DFT results

α-cristobalite SiO2(101) with single silanols (one OH per surface Si) at 4.9 per nm², reaction Mg-O-H* + Hf(NMe2)4 → Mg-O-Hf(NMe2)3* + HNMe2 (next cycle's ligand exchange; following O-H* + MgCp2 → O-Mg(C5H5)* + CpH and then O-Mg(C5H5)* + H2O → O-Mg(OH)* + CpH; the grafted Mg is bonded to two O and one OH of the surface), 1.63 nm² surface cell | rev-vdW-DF2//r2SCAN+rVV10 (remark: r2SCAN+rVV10 missed its lab check on barriers; a barrierless path may exist; a lower path may exist; other bonds change too; the reference surface relaxed to a lower form) | forward reaction barrier from the adsorbed state 0.56 eV